DFT results

formula & symmetry & system & functional & result \\
\hline
tetragonal AgSrTeF & P4/nmm & - & an independent-particle absorption spectrum (r²SCAN+rVV10, shifted to HSE06's gap) & Δn(589 nm) 0.068; index of refraction at 589 nm 2.67; calculated absorption onset offset E_onset − E_g 0.04 eV \\
orthorhombic Na₂AuSb & Cmcm & - & an independent-particle absorption spectrum (r²SCAN+rVV10, shifted to HSE06's gap) & Δn(589 nm) 2.487; index of refraction at 589 nm 4.17; calculated absorption onset offset E_onset − E_g 0.37 eV \\
tetragonal Na₂BaTi₂N₄ & I4₁/acd & - & an independent-particle absorption spectrum (r²SCAN, shifted to HSE06's gap) & Δn(589 nm) 0.106; index of refraction at 589 nm 2.52; calculated absorption onset offset E_onset − E_g 0.21 eV \\
NbSe2Br2 & C2/m & - & an independent-particle absorption spectrum (r²SCAN+rVV10, shifted to HSE06's gap) & Δn(589 nm) 0.353; index of refraction at 589 nm 2.86; calculated absorption onset offset E_onset − E_g 0.10 eV \\
AuSbTe & C2/c & gap: own, wavelength: 589, thickness: 500 & r2SCAN & Δn(589 nm) 0.765 \\
monoclinic Na₃InSiS₄ & P2₁ & - & an independent-particle absorption spectrum (r²SCAN, shifted to HSE06's gap) & Δn(589 nm) 0.092; index of refraction at 589 nm 2.25; calculated absorption onset offset E_onset − E_g 0.08 eV \\
tetragonal K₄SeS & P4/mmm & - & an independent-particle absorption spectrum (r²SCAN, shifted to HSE06's gap) & Δn(589 nm) 0.002; index of refraction at 589 nm 1.85; calculated absorption onset offset E_onset − E_g 0.19 eV \\
titanite-type CaGe₂O₅ & C2/c & - & an independent-particle absorption spectrum (r²SCAN+rVV10, shifted to HSE06's gap) & Δn(589 nm) 0.041; index of refraction at 589 nm 1.85; calculated absorption onset offset E_onset − E_g 0.42 eV \\
SbTeI & Pnma & - & an independent-particle absorption spectrum (r²SCAN+rVV10, shifted to HSE06's gap) & Δn(589 nm) 1.348; index of refraction at 589 nm 4.73; calculated absorption onset offset E_onset − E_g 0.26 eV \\
Cs2Te3 & Cmc21 & - & an independent-particle absorption spectrum (r²SCAN+rVV10, shifted to HSE06's gap) & Δn(589 nm) 1.437; index of refraction at 589 nm 3.30; calculated absorption onset offset E_onset − E_g 0.10 eV \\
tetragonal NaMgAs & P4/nmm & - & an independent-particle absorption spectrum (r²SCAN+rVV10, shifted to HSE06's gap) & Δn(589 nm) 0.090; index of refraction at 589 nm 3.06; calculated absorption onset offset E_onset − E_g 0.04 eV \\
hexagonal CsCdSb & P6₃/mmc & - & an independent-particle absorption spectrum (r²SCAN+rVV10, shifted to HSE06's gap) & Δn(589 nm) 0.938; index of refraction at 589 nm 3.18; calculated absorption onset offset E_onset − E_g 0.01 eV \\
KNb2Cl11 & P-1 & - & an independent-particle absorption spectrum (r²SCAN+rVV10, shifted to HSE06's gap) & Δn(589 nm) 0.117; index of refraction at 589 nm 2.17; calculated absorption onset offset E_onset − E_g 0.29 eV \\
orthorhombic LuSBr & Pmmn & - & an independent-particle absorption spectrum (r²SCAN, shifted to HSE06's gap) & Δn(589 nm) 0.143; index of refraction at 589 nm 2.15; calculated absorption onset offset E_onset − E_g 0.61 eV \\
Rb2Zn2AsP & P-6m2 & - & an independent-particle absorption spectrum (r²SCAN+rVV10, shifted to HSE06's gap) & Δn(589 nm) 1.076; index of refraction at 589 nm 3.10; calculated absorption onset offset E_onset − E_g 0.13 eV \\
Cs2SnCl4 & I4/mmm & - & an independent-particle absorption spectrum (r²SCAN+rVV10, shifted to HSE06's gap) & Δn(589 nm) 0.652; index of refraction at 589 nm 2.32; calculated absorption onset offset E_onset − E_g 0.00 eV \\
orthorhombic RbSbB₂O₆ & Pmn2₁ & - & an independent-particle absorption spectrum (r²SCAN, shifted to HSE06's gap) & Δn(589 nm) 0.044; index of refraction at 589 nm 1.66; calculated absorption onset offset E_onset − E_g 0.53 eV \\
hexagonal MoSi₂P₄ & P6₃/mmc & - & an independent-particle absorption spectrum (r²SCAN+rVV10, shifted to HSE06's gap) & Δn(589 nm) 0.040; index of refraction at 589 nm 3.72; calculated absorption onset offset E_onset − E_g 0.05 eV \\
Li8Ta2O5F4 & P2/m & - & an independent-particle absorption spectrum (r²SCAN+rVV10, shifted to HSE06's gap) & Δn(589 nm) 0.639; index of refraction at 589 nm 2.23; calculated absorption onset offset E_onset − E_g 0.00 eV \\
monoclinic Na₂Lu₂B₂TeO₁₀ & P2₁/c & - & an independent-particle absorption spectrum (r²SCAN, shifted to HSE06's gap) & Δn(589 nm) 0.016; index of refraction at 589 nm 1.80; calculated absorption onset offset E_onset − E_g 0.45 eV \\
orthorhombic cesium dibromochloride & Pmc2₁ & - & an independent-particle absorption spectrum (r²SCAN+rVV10, shifted to HSE06's gap) & Δn(589 nm) 0.938; index of refraction at 589 nm 2.21; calculated absorption onset offset E_onset − E_g 0.15 eV \\
trigonal KMoAsO₆ & P312 & - & an independent-particle absorption spectrum (r²SCAN, shifted to HSE06's gap) & Δn(589 nm) 0.240; index of refraction at 589 nm 2.11; calculated absorption onset offset E_onset − E_g 0.50 eV \\
Mo3Se2S4 & Cmcm & - & an independent-particle absorption spectrum (r²SCAN+rVV10, shifted to HSE06's gap) & Δn(589 nm) 1.810; index of refraction at 589 nm 4.49; calculated absorption onset offset E_onset − E_g 0.70 eV \\
triclinic Mo₂Sb₃O₉(BO₃) & P1 & - & an independent-particle absorption spectrum (r²SCAN, shifted to HSE06's gap) & Δn(589 nm) 0.159; index of refraction at 589 nm 2.24; calculated absorption onset offset E_onset − E_g 0.21 eV \\